Pb2 S3 Se5 Sn6 (space group Cm, No. 8)
functional: HSE06 hybrid DFT
remark: doubtful: it includes the strain energy of another functional's geometry
energy of mixing from PbSn3S4 and PbSn3Se4 in the Pm structure: 6.335 meV/atom